compound; space group; method; remark; result
Pd4AuSn intermetallic; C2/m; DFT (r2SCAN); -; "elastic stiffness C44 65.4 GPa; elastic stiffness C55 40.1 GPa; elastic stiffness C66 59.0 GPa; elastic stiffness C15 20.5 GPa; elastic stiffness C25 1.8 GPa; elastic stiffness C35 -10.0 GPa"
potassium phosphide (K2P3); Fmmm; r²SCAN+rVV10; -; "elastic stiffness C11 34.3 GPa; elastic stiffness C12 17.9 GPa; elastic stiffness C13 10.3 GPa; elastic stiffness C22 43.3 GPa; elastic stiffness C23 11.7 GPa; elastic stiffness C33 35.2 GPa"
BiSb2Te3; P-3m1; r²SCAN+rVV10; -; "elastic stiffness C11 77.7 GPa; elastic stiffness C12 21.1 GPa; elastic stiffness C13 21.7 GPa; elastic stiffness C33 33.6 GPa; elastic stiffness C44 26.3 GPa; elastic stiffness C14 -14.1 GPa"
ZnIn5Ga4 intermetallic; C2/m; DFT (r2SCAN); elastically unstable; elastic stiffness C46 0.9 GPa